Calculated properties

With DFT-PBEsol, we obtain for the WVO4(010) surface (No. 31) (9.4 Å film) a work function of 5.8 eV.

With DFT (r2SCAN), we obtain for the (101) surface of Ba3Cu2O6 (I4/mmm) (3.8 Å film) a work function of 4.2 eV.

With hybrid DFT (HSE06), we obtain for the IrIn(010) surface (No. 12) (8.9 Å film) a work function of 4.6 eV.

Calculations on the SrRh2Ga2(100) surface (No. 139) (6.5 Å film) with HISS+SOC yield a work function of 3.6 eV.

With DFT (r2SCAN), we obtain for a (001) film of ScTi3 (about 9 Å thick ({0001} on the underlying hexagonal axes), with Y for the outermost Sc) a work function of 3.6 eV.

With DFT-PBEsol, we obtain for the TiW2AgAl5(010) surface (No. 42) (6.7 Å film) a work function of 4.4 eV.

Calculations on the Ni4Cu(110) surface (No. 87) (11.7 Å film) with DFT-PBEsol yield a work function of 4.6 eV.

Calculations on the CaNiSi2(11-20) surface (No. 194) (7.7 Å film) with DFT-PBEsol yield a work function of 4.0 eV.

With DFT (r2SCAN), we obtain for the (110) surface of NbNiAl2 (P4/mmm) (8.0 Å film) a work function of 4.4 eV.

Calculations on the (110) surface of Zr2AuB2 (Cmmm) (12.2 Å film) with MVS yield a work function of 3.3 eV.

Calculations on the (010) surface of PtNi2Cu3 (Cm) (6.5 Å film) with vdW-DF-C09 yield a work function of 4.5 eV.

Calculations on the MoPd2(0001) surface (No. 166) (13.5 Å film) with rVV10 yield a work function of 4.6 eV.

With DFT (LDA), we obtain for the Fe2Co2Ge(0001) surface (No. 166) (8.2 Å film) a work function of 4.4 eV.

Calculations on the CsCu5Se3(100) surface (No. 51) (9.9 Å film) with vdW-DF2 yield a work function of 4.3 eV.

With hybrid DFT (HSE06), we obtain for the MgHfZrZn(110) surface (No. 99) (10.9 Å film) a work function of 3.8 eV.

With DFT-PBEsol, we obtain for the CoPdP(100) surface (No. 129) (8.9 Å film) a work function of 4.9 eV.